Calculated properties

Calculations on CaY₈ (No. 139) with HSEsol yield a density of states within about 0.4 eV of the Fermi level of 1.451 states/eV per atom.
Calculations on substitutional Pt on the Pd site (PtPd) (site 1 of 2) in Pd₂In (No. 62) (1/16 substitution) with DFT-HSE06 yield a density of states within about 0.4 eV of the Fermi level of 0.305 states/eV per atom.
With DFT-r2SCAN, we obtain for the Y₃Pt₂AuZn₃(101̄0) surface (No. 189) (18.9 Å thick) a mean distance to the nearest neighbour of 2.760 Å, a distance between the film's outermost nuclei of 17.45 Å and a shortest distance between two atoms of 2.661 Å.
With MS0, we obtain for a neutral Au-on-Mg antisite defect (AuMg) in Mg₂Pd₉Au (No. 123) (simulation box of 24 atoms) a density of states within about 0.4 eV of the Fermi level of 0.878 states/eV per atom.
Calculations on Sn₂Pb₃STe₄ (No. 44) with DFT (LDA) yield a volume of 30.1 Å³ per atom.
With DFT-HSE06, we obtain for a (112̄0)-cut slab of MgZn₃Te₄ (thickness ≈ 11 Å, Se substituted for the outermost Te) an ionization potential of 5.90 eV.
With HSE06+D3(BJ), we obtain for substitutional Sb on the Se site (SbSe) (site 2 of 4) in TiHf₂TaSe₈ (No. 10) (1/16 substitution) (remark: doubtful: it includes the strain energy of another functional's geometry) a substitution energy of 1.67 eV.
Calculations on substitutional Sc on the Ca site (ScCa) in CaFeO₂Cl (No. 12) (1/6 substitution) with DFT-r2SCAN (remark: not the ground state) yield a theoretical widest gap near the Fermi level of 0.844 eV and a theoretical gap between filled and empty levels of 0.000 eV.